DFT results

Compound  Case  Theory  Remark  XPS chemical shift of C 1s vs. C bonded to 2 O in CO2(g) [eV]
α-cristobalite SiO2(101) with 4.9 Si-CH3 per nm²  C atom (in CO2; bonded to 2 O, and to C of the surface) of reacted CO2 (turned into C2H3O2 (with CH3 from the slab, on Si)), coverage 0.61 per nm²  HSE06 ΔSCF on r2SCAN+rVV10 geometries  not checked against measurements; other products may be lower; less sure, as electrons probably drifted into a level that the hole pulls down  -3.60